Relaxed structures from a DFT study of an extra Br atom in amorphous MoN

They can include metastable forms, forms that only their symmetry keeps from distorting, and reference structures, such as a clean host or a free molecule. Many lattices were held, and may come from another functional. Learned potentials proposed many of the starting structures, and made any amorphous part.

A cell of the glass with one added Br atom (1 Br, 56 Mo and 56 N atoms), relaxed in r2SCAN:
113
Lattice="10.9723 0.0821 -0.1936 0.0798 10.902 0.2271 -0.1949 0.2266 11.0005" pbc="T T T"
Mo 1.165 3.628 0.114
N 8.774 8.327 0.108
N 2.248 5.423 0.162
N 4.143 10.898 0.212
N 10.284 4.481 0.265
Mo 5.848 9.803 0.406
Mo 8.384 3.775 0.597
N 1.068 7.593 0.566
N 0.788 10.139 0.629
Mo 4.766 1.777 0.675
Mo 9.078 0.773 0.886
N 7.429 10.852 1.063
Mo 3.078 6.993 1.187
N 4.133 3.604 1.33
N 4.55 8.493 1.304
Mo 1.259 0.969 1.396
Mo 0.584 5.923 1.579
N 6.491 6.757 1.644
N 1.292 2.967 1.978
N 9.741 6.738 2.002
Mo 8.984 8.653 2.031
Mo 5.322 5.121 2.105
Mo 1.265 8.893 2.099
N 3.102 1.046 2.268
Mo 3.611 10.008 2.334
N 10.542 0.958 2.379
N 5.765 2.046 2.394
Mo 2.68 4.56 2.368
N 8.79 4.034 2.486
Mo 7.954 5.87 2.671
Mo 6.729 0.385 2.766
Mo 6.127 8.346 2.756
N 3.89 6.268 3.016
N 10.71 9.134 3.204
Mo 6.946 3.4 3.344
N 7.779 9.414 3.433
Mo 9.523 2.442 3.471
N 0.945 5.478 3.591
Mo 1.633 2.043 3.77
N 2.579 8.995 3.825
Mo 9.364 10.74 3.787
Mo 4.338 1.536 3.937
N 6.384 5.304 3.915
Mo 10.627 7.202 3.89
N 3.199 3.395 3.987
Mo 2.38 6.942 4.161
N 8.881 6.25 4.51
N 5.78 10.885 4.655
N 5.853 8.171 4.801
N 1.302 0.386 4.851
Mo 8.135 8.076 4.887
N 5.814 2.49 5.017
N 0.084 2.665 4.981
N 8.357 3.476 5.047
Mo 4.248 9.533 5.009
Mo 7.777 1.507 5.144
Mo 4.974 6.241 5.079
Mo 1.591 4.281 5.178
Mo 0.937 9.246 5.267
N 10.104 8.282 5.609
Mo 10.616 0.867 5.73
N 3.109 5.661 5.68
Mo 4.192 3.474 5.843
Mo 7.523 5.41 5.757
N 8.88 10.769 5.855
Mo 9.973 3.87 6.224
N 0.191 5.377 6.204
Mo 2.708 0.905 6.317
Mo 5.238 0.875 6.272
N 5.662 4.698 6.322
N 2.671 9.475 6.428
N 2.361 2.917 6.669
Mo 2.722 7.478 6.786
Mo 6.031 8.143 6.817
N 5.223 9.914 7.14
Mo 0.292 7.141 7.173
N 8.72 4.99 7.348
Mo 9.696 9.445 7.298
Br 7.211 2.152 7.631
N 10.527 0.253 7.701
N 7.829 8.526 7.704
Mo 1.319 4.372 7.792
N 10.717 3.15 7.932
Mo 5.483 5.865 7.877
N 4.395 7.562 7.953
Mo 1.441 9.876 8.066
Mo 7.874 6.544 8.239
N 1.876 6.255 8.305
N 2.454 0.825 8.372
Mo 3.683 2.506 8.526
Mo 4.299 10.639 8.839
N 0.158 8.408 8.873
Mo 9.769 4.675 9.113
Mo 10.116 1.637 9.242
N 2.242 3.621 9.456
N 2.794 9.33 9.521
Mo 7.765 9.366 9.531
N 6.276 10.754 9.502
N 4.717 5.867 9.723
N 5.221 2.795 9.887
N 7.892 5.292 9.942
Mo 0.707 6.613 9.889
Mo 4.206 7.984 9.94
Mo 6.74 1.524 10.137
N 9.065 10.962 10.146
N 8.547 2.427 10.348
N 6.143 8.252 10.34
Mo 10.326 9.304 10.3
Mo 3.786 4.319 10.417
N 0.699 1.853 10.482
Mo 2.111 11.094 10.476
Mo 6.346 6.251 10.815
Mo 9.101 6.631 10.922

A cell of the glass with one added Br atom (1 Br, 56 Mo and 56 N atoms), relaxed in r2SCAN:
113
Lattice="10.7448 -0.1602 0.0032 -0.1584 11.0033 0.1257 0.0035 0.1262 10.7966" pbc="T T T"
N 1.992 3.921 0.102
N 4.242 9.123 0.152
Mo 5.899 5.517 0.441
Mo -0.037 8.625 0.362
N 2.065 0.095 0.685
N 10.333 2.397 0.719
N 7.768 1.948 0.822
N 5.683 3.594 0.771
N 7.905 5.12 0.835
Mo 8.002 7.186 0.771
N 1.956 8.246 0.83
Mo 8.572 10.072 0.968
N 4.053 5.952 1.121
N 4.808 0.188 1.219
Mo 3.703 3.804 1.212
Mo 0.202 0.715 1.272
Mo 5.97 9.493 1.43
Mo 5.848 1.798 1.619
Mo 0.818 3.785 1.767
N 0.874 5.794 1.77
N 6.162 7.479 1.802
Mo 3.213 9.689 1.811
N 9.274 8.409 2.016
Mo 2.598 6.706 2.238
Mo 2.774 1.289 2.327
N 9.21 0.111 2.465
Mo 9.021 2.304 2.468
Mo 8.105 5.02 2.783
Mo 10.323 6.795 2.761
N 1.076 0.199 3.046
N 4.231 2.593 2.978
Mo 5.273 6.089 3.11
N 7.045 1.753 3.247
Mo 7.545 7.84 3.315
N 3.035 8.425 3.256
Mo 10.263 9.572 3.488
Mo 7.242 10.742 3.601
N 1.111 3.884 3.832
Mo 3.055 4.014 3.772
N 3.445 10.934 3.75
Mo 0.53 1.985 3.939
N 6.46 4.592 3.897
N 3.405 5.989 4.059
Mo 5.238 1.067 4.169
N 8.825 6.332 4.336
Mo 10.088 4.48 4.396
N 5.768 7.669 4.421
Mo 4.629 9.425 4.39
N 0.516 6.296 4.539
N 9.443 2.438 4.564
N 8.474 9.236 4.568
Mo 7.504 3.052 4.733
Mo 2.003 7.579 4.813
Mo 1.941 0.146 4.976
N 0.893 9.311 5.041
Mo 6.946 6.189 5.127
N 6.226 10.52 5.318
Mo 10.203 7.628 5.404
N 5.724 2.455 5.58
N 3.11 3.562 5.825
N 3.504 0.883 6.012
N 0.956 1.75 5.957
Mo 3.483 5.506 6.035
N 3.644 8.412 5.995
Mo 9.687 1.112 6.319
N 5.311 5.768 6.387
N 10.393 4.358 6.54
Mo 7.794 9.514 6.629
Mo 6.743 0.974 6.682
N 8.128 2.493 6.655
Mo 5.487 7.852 6.705
N 0.965 7.447 6.8
Mo 1.409 3.57 6.942
Mo 4.123 10.215 6.896
Mo 4.469 2.352 7.039
N 9.32 8.212 7.242
Mo 0.515 9.463 7.216
Br 7.744 5.39 7.347
N 5.983 9.748 7.619
N 8.363 0.21 7.657
Mo 2.161 0.765 7.653
Mo 2.814 7.437 7.809
N 0.112 0.482 7.917
Mo 0.545 5.784 7.921
N 2.508 9.633 7.956
Mo 9.235 3.428 8.085
N 4.421 3.996 8.213
N 5.899 1.466 8.542
Mo 5.225 5.865 8.492
N 1.825 2.658 8.626
Mo 9.364 9.868 8.721
N 4.712 7.842 8.769
Mo 8.936 6.979 8.923
Mo 2.737 4.699 9.127
Mo 6.675 8.69 9.24
N 3.386 0.578 9.259
Mo -0.013 1.941 9.279
N 7.527 3.35 9.295
N 9.751 5.13 9.331
N 0.503 9.219 9.324
N 1.823 6.572 9.533
Mo 5.53 3.17 9.643
Mo 7.827 1.376 9.674
N 6.945 6.72 9.755
Mo 5.15 0.237 10.05
Mo 2.263 9.865 10.027
N 8.672 8.607 10.142
N 9.577 0.34 10.188
Mo 3.51 7.38 10.322
Mo 2.491 2.037 10.528
N 6.843 10.401 10.475
Mo 0.221 6.156 10.676
Mo 8.877 3.651 10.804

A cell of the glass with one added Br atom (1 Br, 56 Mo and 56 N atoms), relaxed in r2SCAN:
113
Lattice="10.7448 -0.1602 0.0032 -0.1584 11.0033 0.1257 0.0035 0.1262 10.7966" pbc="T T T"
Mo 8.839 3.641 0.054
Mo -0.027 8.687 0.352
Mo 5.795 5.518 0.454
N 2.069 0.136 0.654
N 5.598 3.581 0.765
Mo 7.973 7.169 0.818
N 1.949 8.311 0.778
N 7.739 2.034 0.869
N 10.239 2.511 0.875
N 7.712 5.082 0.944
Mo 8.576 10.049 0.978
N 4.891 0.128 1.082
Mo 3.592 3.603 1.074
Mo 0.224 0.819 1.23
N 3.965 5.836 1.174
Mo 5.985 9.422 1.406
Mo 5.812 1.784 1.62
Mo 0.83 3.85 1.787
N 0.987 5.865 1.767
N 6.12 7.41 1.81
Mo 3.233 9.746 1.778
N 9.281 8.403 2.033
Mo 2.628 6.949 2.155
Mo 2.772 1.342 2.283
N 9.173 0.136 2.466
Mo 8.986 2.322 2.516
Mo 10.317 6.788 2.659
N 4.316 2.596 2.938
Mo 8.184 5.127 2.864
N 1.061 0.193 3.001
Mo 5.168 6.146 3.137
N 6.992 1.782 3.28
Mo 7.568 7.847 3.337
N 2.949 8.524 3.309
Mo 10.256 9.598 3.462
Mo 7.233 10.748 3.622
N 3.49 10.956 3.647
N 1.306 3.931 3.839
N 6.3 4.61 3.794
Mo 0.612 2.022 3.893
Mo 3.233 4.017 3.86
N 3.212 6.025 3.996
Mo 5.255 1.046 4.188
Mo 4.629 9.334 4.279
Mo 10.194 4.321 4.356
N 9.456 2.314 4.548
N 0.166 6.396 4.505
N 5.84 7.653 4.49
N 8.509 9.214 4.645
Mo 1.763 7.625 4.74
Mo 7.519 3.175 4.778
Mo 2.02 0.136 4.866
N 8.506 5.039 4.966
N 0.756 9.393 5.134
Mo 6.894 6.01 5.21
Mo 9.984 7.798 5.446
N 6.194 10.516 5.376
N 5.774 2.458 5.585
N 3.279 3.652 5.845
N 3.566 0.945 5.866
N 1.02 1.729 5.894
N 3.633 8.316 5.95
Mo 3.381 5.691 5.992
Mo 9.651 1.139 6.291
N 5.21 5.803 6.426
N 10.536 4.269 6.534
Mo 6.792 0.989 6.707
N 8.161 2.552 6.681
N 0.937 7.367 6.721
Mo 5.503 7.881 6.723
Mo 7.786 9.573 6.672
Mo 4.235 10.26 6.698
Mo 1.554 3.58 6.893
Mo 4.506 2.34 7.056
Mo 0.638 9.354 7.323
N 9.341 8.355 7.354
Mo 2.257 0.754 7.548
Br 7.647 5.451 7.496
N 0.185 0.334 7.675
N 8.408 0.25 7.704
N 5.979 9.771 7.689
Mo 0.573 5.794 7.881
Mo 2.726 7.679 7.894
N 2.701 9.73 7.938
Mo 9.306 3.408 8.096
N 4.494 3.953 8.255
N 1.766 2.589 8.536
Mo 5.277 5.876 8.508
N 5.992 1.456 8.555
N 4.709 7.811 8.768
Mo 9.376 9.934 8.876
Mo 8.978 6.972 8.96
Mo 10.673 1.568 9.072
Mo 2.752 4.663 9.079
N 3.421 0.714 9.299
N 7.598 3.399 9.281
N 9.812 5.102 9.305
Mo 6.69 8.726 9.299
N 0.546 9.21 9.347
N 1.847 6.524 9.473
Mo 7.831 1.449 9.748
Mo 5.625 3.176 9.659
N 6.899 6.751 9.818
Mo 5.192 0.075 9.903
Mo 2.358 9.918 10.002
N 8.663 8.553 10.182
N 9.614 0.43 10.311
Mo 3.519 7.339 10.328
Mo 2.297 2.048 10.451
N 6.936 10.42 10.542
Mo 0.244 6.14 10.68
N 1.852 4.094 10.808
N 4.243 9.224 10.884

A cell of the glass with one added Br atom (1 Br, 56 Mo and 56 N atoms), relaxed in r2SCAN:
113
Lattice="10.7086 -0.1 0.0716 -0.1026 10.9408 0.0457 0.0728 0.0452 10.838" pbc="T T T"
N 0.308 8.349 0.038
Mo 5.558 8.128 0.107
Mo -0.027 10.489 0.106
N 1.836 2.507 0.432
Mo 10.383 4.866 0.486
Mo 2.967 4.189 0.583
N 1.967 10.635 0.708
N 6.596 1.456 0.762
Mo 8.103 2.837 0.769
Mo 1.939 6.853 0.869
Mo 8.079 -0.056 1.031
Mo 10.621 2.079 1.003
N 3.631 8.135 1.075
N 8.473 4.742 1.563
N 6.208 6.57 1.553
N 6.182 9.63 1.571
N 3.961 2.69 1.665
Mo 7.643 8.162 1.698
Mo 2.437 1.26 1.969
N 0.455 3.996 1.958
N 3.255 5.665 2.026
N 0.424 6.457 2.101
Mo 10.308 8.161 2.054
N 8.89 1.594 2.191
Mo 2.637 9.351 2.429
N 4.019 0.01 2.613
Mo 5.569 1.728 2.56
N 8.739 9.735 2.638
N 0.625 9.725 2.733
N 6.306 3.52 2.832
Mo 4.631 6.944 2.784
Mo 6.957 5.262 2.996
N 8.693 6.99 2.968
Mo 10.242 0.278 3.103
Mo 9.755 5.132 3.107
Mo 3.966 4.029 3.3
Mo 2.156 6.661 3.641
Mo 5.304 9.757 3.614
N 6.762 0.441 3.681
N 1.384 1.131 3.657
Mo 1 3.197 3.657
Mo 7.877 2.238 3.93
N 9.626 3.352 4.124
N 4.409 2.068 4.314
N 6.564 8.303 4.349
N 2.225 4.647 4.376
Mo 3.162 0.328 4.596
Mo 0.967 9.1 4.622
Mo 7.957 9.956 4.592
N 4.036 6.668 4.677
N 9.192 0.778 4.896
N 7.105 5.514 4.985
N 9.805 5.941 4.999
Mo 8.217 7.361 5.06
Mo 3.481 8.49 5.143
N 9.653 8.804 5.141
Mo 5.773 0.711 5.478
Mo 3.187 3.107 5.507
Mo 0.4 0.957 5.6
Mo 8.694 4.292 5.588
Mo 5.211 5.331 5.555
N 1.461 7.374 5.644
Mo 0.783 5.414 5.671
N 1.174 2.762 5.764
Br 6.545 3.056 6.006
N 1.576 10.404 6.019
Mo 6.016 8.916 6.277
N 3.961 1.24 6.566
Mo 8.473 0.446 6.855
N 3.901 4.394 6.975
N 8.393 6.868 7.012
N 4.02 9.161 6.988
N 5.454 6.798 7.074
Mo 9.003 8.964 7.089
N 6.196 10.744 7.262
Mo 1.999 8.603 7.353
N 10.228 1.393 7.495
Mo 0.326 3.492 7.455
N 8.991 3.769 7.535
N 0.407 5.596 7.681
N -0.013 8.691 8.04
Mo 0.422 10.71 8.022
Mo 4.333 0.009 8.2
Mo 3.896 2.482 8.233
Mo 2.275 4.863 8.343
Mo 9.068 5.614 8.322
N 2.631 6.856 8.338
Mo 5.463 5.107 8.352
Mo 7.059 7.428 8.403
N 1.853 2.688 8.479
N 5.795 3.062 8.54
Mo 4.364 7.807 8.498
N 7.816 1.273 8.605
N 2.294 10.331 8.661
Mo 7.041 10.237 9.039
Mo 7.659 3.279 9.064
Mo 0.741 7.044 9.269
Mo 9.653 1.36 9.483
N 3.953 4.377 9.675
N 5.66 6.551 9.709
Mo 2.181 1.189 9.793
N 4.379 9.425 9.782
N 4.272 1.23 9.912
N 9.757 3.295 10.226
N 9.398 6.329 10.2
N 8.781 10.446 10.157
N 1.522 5.26 10.311
Mo 8.991 8.391 10.403
Mo 2.467 9.063 10.382
Mo 5.11 3.035 10.649
N 6.762 4.107 10.753
Mo 7.409 6.041 10.753
Mo 5.513 10.835 10.854
